Simulation summary

Calculations on the (110) cubic Pd<sub>2</sub>AgSb surface (Fm-3m) (6.8 Å film) with mBEEF yield a work function Φ of 4.75 eV.
With PBEsol, we obtain for LuIr3B2 (P6/mmm) a density of states N(E) averaged over approximately E<sub>F</sub> ± 0.4 eV of 0.325 states/eV per atom.
Calculations on the neutral Sb vacancy (V_{Sb}) (next to 8 Cs and 3 K) in KRbCs₄Sb₂ (No. 187) (calculated in a cell of 32 atoms) with r2SCAN yield a mean outward displacement of first-shell atoms from the defect site of 0.177 Å and a largest atomic shift in the host crystal of 0.274 Å.
Calculations on sulfur incorporated on the phosphorus sublattice (site 1 of 4) in rhombohedral Al<sub>5</sub>P<sub>4</sub>Sb (R3m) (1 in 12) with LDA yield a calculated energy gap between occupied and unoccupied states of 0.000 eV.
Calculations on a neutral zirconium vacancy (4-fold site) in trigonal Zr<sub>6</sub>PtGe<sub>2</sub> (P31m) (27-atom cell, from the pure elements) with rev-vdW-DF2 (remark: doubtful: it includes the strain energy of another functional's geometry) yield a formation energy E<sub>f</sub> of 2.46 eV.
With PBEsol, we obtain for monoclinic CaLa<sub>2</sub>Ru (C2/m) (remark: without LO-TO splitting) an ω<sub>max</sub>(Γ) of 181 cm^-1.
With PET-MAD-S 1.6 (machine-learned potential), we obtain for a neutral phosphorus vacancy in monoclinic Y<sub>4</sub>AsP<sub>2</sub> (P2<sub>1</sub>/m) (28-atom cell, from the pure elements) a formation energy E<sub>f</sub> of 3.96 eV.
In experiments on bulk Lu2O3 (cubic, Ia-3), the band gap is 5.8 eV. Calculations on a (10-11) slab of rhombohedral lutetium oxide (Lu<sub>2</sub>O<sub>3</sub>) (R-3c) (9.2 Å film) with HSE03 yield a calculated direct band gap of 4.064 eV.
With sX-LDA, we obtain for Na2SO3 (P-3) a calculated largest eigenvalue gap in the neighborhood of the Fermi level of 6.074 eV and a calculated energy gap between occupied and unoccupied states of 6.074 eV.
With LAK, we obtain for Hf3ZrIr4Sb4 (P-42m) (remark: doubtful: it includes the strain energy of another functional's geometry) an alloy formation enthalpy from the P-42m parent compounds HfIrSb and ZrIrSb of 17.01 meV per atom.
With SCAN+rVV10, we obtain for Cd substituting for Pd (site 1 of 2) in D022 NbPd3 (I4/mmm) (1 in 27) a density of states N(E) averaged over approximately E<sub>F</sub> ± 0.4 eV of 0.476 states/eV per atom.
Calculations on Si substituting for Ga (site 1 of 3) in In3Ga3As2Sb4 (Pmm2) (1 in 6) with HSE06 yield a calculated energy gap between occupied and unoccupied states of 0.000 eV.
Calculations on a (110) slab of cubic protactinium dioxide (PaO<sub>2</sub>) (Fm-3m) (9.5 Å film) with HSE06 yield a work function Φ of 2.36 eV.
Calculations on silver incorporated on the copper sublattice in tetragonal TaNb<sub>4</sub>Cu<sub>4</sub>Si<sub>4</sub> (I4/m) (1 in 8) with HSE06 yield a substitution energy of 1.03 eV.
Calculations on tetragonal ScPt<sub>2</sub>Zn (I-4m2) with HSE06 yield a density of states N(E) averaged over approximately E<sub>F</sub> ± 0.2 eV of 0.262 states/eV per atom and a ⟨v<sub>F</sub>⟩ of 7.444 10⁵ m/s.
With optB88-vdW, we obtain for ZrNbNiSi2 (C2/m) a calculated E<sub>g</sub> of 0.00 eV.
With PBEsol, we obtain for triclinic Co<sub>4</sub>PdPt<sub>5</sub>Ni<sub>2</sub> (P1) a mean Pt–neighbor distance (12 nearest neighbors) of 2.664 Å.
Calculations on the (001) orthorhombic TiNi<sub>2</sub>Cu surface (Pmmn) (8.7 Å film) with HSE06 (remark: doubtful: it includes the strain energy of another functional's geometry) yield a surface energy of 2.16 J m-2.
Calculations on a neutral phosphorus vacancy (next to 4 Ga) in orthorhombic Ga<sub>3</sub>AlP<sub>4</sub> (I2<sub>1</sub>2<sub>1</sub>2<sub>1</sub>) (32-atom cell) with HSE06 (remark: doubtful) yield a calculated largest eigenvalue gap in the neighborhood of the Fermi level of 0.520 eV and a total spin magnetic moment of the cell of 1 μB.
With PBEsol, we obtain for orthorhombic indium monosulfide a bulk modulus K of 33 GPa.
With LDA, we obtain for the (110) tetragonal Ni<sub>2</sub>CuAl<sub>3</sub> surface (P4/mmm) (8.2 Å film) a work function Φ of 4.84 eV.
With r2SCAN, we obtain for tetragonal Sc<sub>2</sub>CoAl<sub>4</sub>Ge<sub>2</sub> (I4/mmm) a density of states N(E) averaged over approximately E<sub>F</sub> ± 0.4 eV of 0.278 states/eV per atom.
With PBEsol, we obtain for the (11-20) surface of Ca3InO (P63/mmc) (10.2 Å film) a density of states N(E) averaged over approximately E<sub>F</sub> ± 0.2 eV of 0.720 states/eV per atom.
With r2SCAN, we obtain for the (10-10) hexagonal LuCuIn surface (P-62m) (6.3 Å film) a density of states N(E) averaged over approximately E<sub>F</sub> ± 0.2 eV of 0.842 states/eV per atom.
With HSE12s, we obtain for monoclinic TaWO<sub>4</sub> (Cm) (remark: doubtful: the average over energy may be far from the value at the Fermi level itself, and can even change the other way) a density of states N(E) averaged over approximately E<sub>F</sub> ± 0.4 eV of 0.255 states/eV per atom.
With PBEsol+D3(BJ), we obtain for the (010) monoclinic LiCaGaN<sub>2</sub> surface (P2<sub>1</sub>/c) (13.8 Å film) (remark: doubtful: it includes the strain energy of another functional's geometry) a surface energy of 1.98 J m-2.
With HSE06, we obtain for tin incorporated on the antimony sublattice (10-fold site) in triclinic Ni<sub>5</sub>Sb<sub>2</sub> (P-1) (1 in 8) a density of states N(E) averaged over approximately E<sub>F</sub> ± 0.4 eV of 0.441 states/eV per atom.
With HSE12s, we obtain for a thin film exposing the (010) face of ZrRuIn (about 12 Å thick ({001} on the underlying tetragonal axes), with Cd for the outermost In) a calculated E<sub>g</sub> of 0.00 eV.
With r2SCAN, we obtain for copper incorporated on the gold sublattice in tetragonal Mg<sub>2</sub>YAu<sub>2</sub> (I4/mmm) (1 in 10) a substitution energy of 1.33 eV.
Calculations on the (0001) rhombohedral MnNi<sub>3</sub> surface (R-3m) (10.1 Å film) with r2SCAN yield a density of states N(E) averaged over approximately E<sub>F</sub> ± 0.2 eV of 0.700 states/eV per atom, a spin polarization near the Fermi level of -45.91 % and a maximum atom-resolved spin moment of 3.896 μB.
Calculations on the (100) monoclinic TiTa<sub>2</sub>W<sub>2</sub>Mo<sub>4</sub> surface (C2/m) (19.2 Å film) with HISS yield a work function Φ of 4.34 eV.
With PBEsol, we obtain for rhombohedral Au<sub>9</sub>In<sub>3</sub>BiSb<sub>2</sub> (R3) a ΔE<sub>f</sub> of -0.06 eV atom⁻¹.